First-principles data

When monoclinic Zn3GeO5 (space group #9) is calculated with DFT-r2SCAN, the calculated least direct gap is 1.88 eV.
We ran DFT-r2SCAN on an orthorhombic ThC(131) slab (space group #63) and found that its surface energy is 1.0 J/m2.
When hexagonal MnAl5 (space group #189) is calculated with DFT-r2SCAN, the bulk modulus is 78 GPa.
When orthorhombic TiGe5 (space group #63) is calculated with DFT-r2SCAN, the density is 5.80 g/cm³, the energy above competing phases is 197 meV/atom, the cohesive energy is 4.04 eV/atom and the states at Fermi level is 0.27 per eV per atom.